Computed values

1. MgGa2TeO6 in C2/c, holes: HSE06 + SOC thermopower at room temperature for a doping level of 1e+18 cm⁻³ 755 μV/K, thermopower at room temperature for a doping level of 1e+19 cm⁻³ 556 μV/K, thermopower at room temperature for a doping level of 1e+20 cm⁻³ 359 μV/K, thermopower at room temperature for a doping level of 1e+21 cm⁻³ 168 μV/K
2. BiZnO3 in #146, electrons: r2SCAN + SOC (remark: The undoped crystal's own electrons and holes change the coefficient by 10 μV/K or more up to 10¹⁸ per cm³ at 600 K and up to 10¹⁹ at 900 K, and the second set's often at heavier doping and lower temperature too. Those values hang on the gap, and on giving electrons and holes the same relaxation time. r2SCAN usually makes a gap too narrow. HSE06 gives these bands a gap of 1.46 eV) thermopower at room temperature for a doping level of 1e+18 cm⁻³ -518 μV/K, thermopower at room temperature for a doping level of 1e+19 cm⁻³ -322 μV/K, thermopower at room temperature for a doping level of 1e+20 cm⁻³ -145 μV/K, thermopower at room temperature for a doping level of 1e+21 cm⁻³ -42 μV/K
3. Sr3SeO6 in #14, holes: HSE06 + SOC (remark: The holes are so heavy that they may hop rather than move in bands, which the calculation assumes) thermopower at room temperature for a doping level of 1e+18 cm⁻³ 780 μV/K, thermopower at room temperature for a doping level of 1e+19 cm⁻³ 582 μV/K, thermopower at room temperature for a doping level of 1e+20 cm⁻³ 384 μV/K, thermopower at room temperature for a doping level of 1e+21 cm⁻³ 191 μV/K
4. half-Heusler YNiBi in F-43m, electrons: r2SCAN + SOC (remark: The undoped crystal's own electrons and holes change the coefficient by 10 μV/K or more up to 10¹⁸ per cm³ at 300 K, up to 10²⁰ at 600 K and up to 10²⁰ at 900 K, and the second set's often at heavier doping and lower temperature too. Those values, of which some even have their sign reversed, hang on the gap, and on giving electrons and holes the same relaxation time. HSE06 gives these bands a gap of 0.17 eV) thermopower at room temperature for a doping level of 1e+18 cm⁻³ -263 μV/K, thermopower at room temperature for a doping level of 1e+19 cm⁻³ -415 μV/K, thermopower at room temperature for a doping level of 1e+20 cm⁻³ -225 μV/K, thermopower at room temperature for a doping level of 1e+21 cm⁻³ -61 μV/K